[DFT-PBE] nickel monosilicide (NiSi) [P4/mmm, tetragonal]: density of states within about 0.4 eV of the Fermi level = 0.329 states/eV per atom